PBEsol ΔSCF on r2SCAN+rVV10 geometries predicts that a Cl atom (bonded to In; one of 2 alike) of intact adsorbed InCl3 on am-SiO2 with a surface OH concentration of 4.1 per nm² (coverage = 0.69/nm2) (remark: its lab check passed, but had no case like this; one small patch, and a learned potential made the glass; the surface is metastable, as it has a lower form) has a Cl 2p3/2 core ionization energy (relative to the vacuum level of the surface with no adsorbate, calibrated using one experimental peak) of 204.66 eV.
HSE06 on r2SCAN geometries gives an O atom (bonded to 1 In and 2 Ga; 3.20 Å from the defect) at an O vacancy holding one H (charge -1; as H on metal; the missing O was bonded to 2 In and 1 Ga; nearest metals Ga at 2.1 Å, Ga at 2.3 Å, In at 2.6 Å, In at 2.8 Å and In at 3.5 Å) in InGaZnO4 in the amorphous state (remark: such values missed their lab check; a learned potential made the glass; it may ionize in a larger cell; metals trap two of the electrons, and in HSE06 such forms are almost never as stable as charge +1) a C_Q(¹⁷O) of 4.36 MHz.